Calculations on the homogeneous gas-phase protolytic reaction between SiH₂Cl₂ and CH₃C(O)OH producing SiHCl₂OC(CH₃)(O) and H₂ with ωB97M-V//ωB97X-D3(BJ) (remark: this method missed its lab check on activation energies) yield a Δ‡H at 298 K (singlet PES, referenced to separated reactants) of 74.9 kJ mol⁻¹. With ωB97M-V//ωB97X-D3(BJ), we obtain for the protolytic cleavage of a ligand from In(CH₃)₃ by CH₃CH(CH₃)OH yielding In(CH₃CH(CH₃)O)(CH₃)₂ and CH₄ in the gas phase (remark: this method missed its lab check on activation energies) a Δ‡H at 298 K (singlet PES, referenced to separated reactants) of 29.5 kJ mol⁻¹. Calculations on the homogeneous gas-phase protolytic reaction between BBr₂OH and H₂O producing BBr(OH)₂ and HBr with PW6B95-D3(BJ)//ωB97X-D3(BJ) (remark: the same calculation in ωB97M-V missed its lab check on activation energies) yield a Δ‡H at 298 K (singlet PES, referenced to separated reactants) of 28.5 kJ mol⁻¹. With PBE0-D3(BJ)//ωB97X-D3(BJ), we obtain for the gas-phase oxidative addition Co(CH2CHCH2)(CO)2 + CH3CH2I → Co(CH2CHCH2)(C2H5)I(CO)2 (remark: the same calculation in ωB97M-V missed its lab check on activation energies; backside and radical paths weren't searched) a Δ‡H at 298 K (singlet PES, referenced to separated reactants) of 111.0 kJ mol⁻¹. With ωB97M-V//ωB97X-D3(BJ), we obtain for the homogeneous gas-phase protolytic reaction between RuOF₄ and H₂O₂ producing RuO(OOH)F₃ and HF (remark: this method missed its lab check on activation energies) a Δ‡H at 298 K (singlet PES, referenced to separated reactants) of 0.5 kJ mol⁻¹. Calculations on the homogeneous gas-phase protolytic reaction between ZrCl₂I₂ and HI producing ZrClI₃ and HCl with r²SCAN-D4//ωB97X-D3(BJ) (remark: the same calculation in ωB97M-V missed its lab check on activation energies) yield a Δ‡H at 298 K (singlet PES, referenced to separated reactants) of 22.7 kJ mol⁻¹. With PW6B95-D3(BJ)//ωB97X-D3(BJ), we obtain for ligand exchange between IrCl(CO)₃ and SiH₃N(CH₃)₂ to give Ir(N(CH₃)₂)(CO)₃ and SiH₃Cl in the gas phase (remark: not checked against measurements; the saddle lies below the separated products) a Δ‡H at 298 K (singlet PES, referenced to separated reactants) of 39.0 kJ mol⁻¹. Calculations on the gas-phase ligand exchange TaH3Cp2 + Al(CH3)3 → TaH3(CH3)Cp + Al(CH3)2Cp with r²SCAN-D4//ωB97X-D3(BJ) (remark: not checked against measurements; the saddle lies below the separated products) yield a Δ‡H at 298 K (singlet PES, referenced to separated reactants) of 142.6 kJ mol⁻¹. Calculations on the gas-phase protolysis MoCl5 + HBr → MoBrCl4 + HCl with PW6B95-D3(BJ)//ωB97X-D3(BJ) (remark: the same calculation in ωB97M-V missed its lab check on activation energies) yield a ΔH‡(298 K) relative to separated reactants on the doublet surface of 11.2 kJ mol⁻¹. Calculations on the gas-phase abstraction W((CH3)3CN)2(N(CH3)2)2 + CH3 → W(CH3C(CH2)(CH3)N)((CH3)3CN)(N(CH3)2)2 + CH4 with PW6B95-D3(BJ)//ωB97X-D3(BJ) (remark: the same calculation in ωB97M-V missed its lab check on activation energies) yield a ΔH‡(298 K) relative to separated reactants on the doublet surface of 38.2 kJ mol⁻¹. Calculations on the gas-phase oxidative addition Mo(EtCp)2 + CH3OH → MoH(CH3O)(EtCp)2 with r²SCAN-D4//ωB97X-D3(BJ) (remark: the same calculation in ωB97M-V missed its lab check on activation energies) yield a H(TS) − H(separated reactants) at 298 K on the triplet (S = 1) surface of 93.5 kJ mol⁻¹. With ωB97M-V//ωB97X-D3(BJ), we obtain for the homogeneous gas-phase protolytic reaction between HfCl₄ and HBr producing HfBrCl₃ and HCl (remark: this method missed its lab check on activation energies) a Δ‡H at 298 K (singlet PES, referenced to separated reactants) of 26.2 kJ mol⁻¹. Calculations on the gas-phase ligand exchange SiHCl(CH3)2 + AlH3 → SiH2ClCH3 + AlH2(CH3) with r²SCAN-D4//ωB97X-D3(BJ) (remark: not checked against measurements) yield a Δ‡H at 298 K (singlet PES, referenced to separated reactants) of 63.8 kJ mol⁻¹. Calculations on the exchange reaction TiF₄(g) + SiCl(CH₃)₃(g) → TiClF₃(g) + SiF(CH₃)₃(g) with ωB97M-V//ωB97X-D3(BJ) (remark: not checked against measurements) yield a Δ‡H at 298 K (singlet PES, referenced to separated reactants) of 66.9 kJ mol⁻¹. Calculations on the homogeneous gas-phase protolytic reaction between WH₂Cl₃ and H₂ producing WH₃Cl₂ and HCl with PW6B95-D3(BJ)//ωB97X-D3(BJ) (remark: the same calculation in ωB97M-V missed its lab check on activation energies; the saddle lies below the separated products; a structure keeps a stray imaginary mode; strong spin-orbit coupling is left out) yield a ΔH‡(298 K) relative to separated reactants on the doublet surface of 95.8 kJ mol⁻¹. Calculations on the gas-phase ligand exchange Ti(N(CH3)2)2Cl2 + Si2H6 → TiH(N(CH3)2)2Cl + SiH3SiH2Cl with PBE0-D3(BJ)//ωB97X-D3(BJ) (remark: not checked against measurements; the saddle lies below the separated products) yield a Δ‡H at 298 K (singlet PES, referenced to separated reactants) of 105.0 kJ mol⁻¹. Calculations on the gas-phase ligand exchange W((CH3)3CN)2(N(CH3)2)2 + SiH2Cl2 → W((CH3)3CN)2(N(CH3)2)Cl + SiH2ClN(CH3)2 with PW6B95-D3(BJ)//ωB97X-D3(BJ) (remark: not checked against measurements) yield a Δ‡H at 298 K (singlet PES, referenced to separated reactants) of -7.8 kJ mol⁻¹. With PBE0-D3(BJ)//ωB97X-D3(BJ), we obtain for the vapor-phase conversion of Al(C₂H₅)₃ and CF₃ into Al(CH₃CH)(C₂H₅)₂ and CHF₃ by an abstraction mechanism (remark: the same calculation in ωB97M-V missed its lab check on activation energies) a ΔH‡(298 K) relative to separated reactants on the doublet surface of 7.7 kJ mol⁻¹. Calculations on the gas-phase protolysis Ir(Me-amd)(CO)2 + HCOOH → Ir(HCOO)(CO)2 + HMe-amd (HMe-amd: N,N'-dimethylacetamidine, Me-amd: N,N'-dimethylacetamidinate) with r²SCAN-D4//ωB97X-D3(BJ) (remark: the same calculation in ωB97M-V missed its lab check on activation energies; the saddle lies below the separated products) yield a Δ‡H at 298 K (singlet PES, referenced to separated reactants) of 10.1 kJ mol⁻¹. Calculations on the homogeneous gas-phase protolytic reaction between PtCl₂(CO)₂ and CH₃CH₂OH producing Pt(CH₃CH₂O)Cl(CO)₂ and HCl with ωB97M-V//ωB97X-D3(BJ) (remark: this method missed its lab check on activation energies) yield a Δ‡H at 298 K (singlet PES, referenced to separated reactants) of 82.4 kJ mol⁻¹. Calculations on the gas-phase ligand exchange HfF4 + SiH(CH3)3 → HfHF3 + SiF(CH3)3 with CCSD(T)//ωB97X-D3(BJ) (remark: not checked against measurements; its basis overbinds saddles with such heavy atoms, so the barrier is probably too low) yield a Δ‡H at 298 K (singlet PES, referenced to separated reactants) of 75.0 kJ mol⁻¹. With ωB97M-V//ωB97X-D3(BJ), we obtain for the abstraction reaction Ti(CH₃)Cl₃ + Cl → Ti(CH₂)Cl₃ + HCl in the gas phase (remark: this method missed its lab check on activation energies) a ΔH‡(298 K) relative to separated reactants on the doublet surface of 0.5 kJ mol⁻¹. Calculations on the reaction GeH₄(g) + SiHCl₃(g) → GeH₃SiCl₃(g) + H₂(g) with PBE0-D3(BJ)//ωB97X-D3(BJ) (remark: not checked against measurements) yield a Δ‡H at 298 K (singlet PES, referenced to separated reactants) of 249.1 kJ mol⁻¹. Calculations on the exchange reaction SiH₃N(CH₃)₂(g) + SiCl(CH₃)₃(g) → SiH₂ClN(CH₃)₂(g) + SiH(CH₃)₃(g) with PBE0-D3(BJ)//ωB97X-D3(BJ) (remark: not checked against measurements) yield a Δ‡H at 298 K (singlet PES, referenced to separated reactants) of 146.2 kJ mol⁻¹.